Calculated properties

Q: What does r²SCAN+rVV10 give for the reaction C2H5* + H* → C2H6(g) (recombinative desorption) at an adatom and the nearest rest atom (N-C2H5 and In-H) on (2×2) N-adatom reconstruction of InN(0001) (otherwise H-covered) (in-plane supercell area 1.30 nm²)?
A: The R(C-H) in the transition-state geometry, new bond is 1.85 Å, the d(N–C) at the TS (bond cleaved) is 2.43 Å, the d(In–H) at the TS (bond cleaved) is 1.90 Å and the lower bound on ν‡ (imaginary mode, absolute value) is 874 cm^-1.